Simulation summary

compound & theory & valence offset (film less substrate) [eV] & conduction offset (film less substrate) [eV] \\
\hline
tetragonal CuGaSe₂(110)/cubic BP(110) stack & r²SCAN+rVV10 with HSE06 band edges & -0.177 & -0.764 \\
cubic NaI(100)/cubic SrSe(100) stack & r²SCAN+rVV10 with HSE06 band edges & -0.873 & 0.656 \\
tetragonal ZrO₂(100)/tetragonal CuGaS₂(110) stack & r²SCAN+rVV10 with HSE06 band edges & -2.85 & 0.664 \\
hexagonal WS₂(0001)/tetragonal Sr₂TiO₄(001) stack & r²SCAN+rVV10 with HSE06 band edges & -0.213 & -2.24 \\
F-43m ZnS(110) on P-43m Cu3NbS4(110) & r²SCAN+rVV10 with HSE06 band edges & -0.803 & 0.0229 \\
tetragonal Sr₂TiO₄(001)/orthorhombic Sb₂Se₃(100) stack & r²SCAN+rVV10 with HSE06 band edges & -0.0892 & 2.10 \\
trigonal TiS₂(0001)/tetragonal SnO₂(101) stack & r²SCAN+rVV10 with HSE06 band edges & 1.89 & -0.345 \\
hexagonal WS₂(0001)/tetragonal SnO(001) stack & r²SCAN+rVV10 with HSE06 band edges & -0.960 & 0.302 \\
tetragonal RuIn₃(001)/rhombohedral Al₂O₃(011̄2) stack & r²SCAN+rVV10 with HSE06 band edges & 3.85 & -3.79 \\
tetragonal CuAlS₂(110)/rhombohedral CaGa₂As₂(101̄4) stack & r²SCAN+rVV10 with HSE06 band edges & -1.83 & 0.906 \\
cubic BP(110)/cubic RuSi(100) stack, fit 2 & r²SCAN+rVV10 with HSE06 band edges & -0.386 & 0.868 \\
cubic CsF(100)/cubic Si(100) stack & r²SCAN+rVV10 with HSE06 band edges & -4.01 & 2.22 \\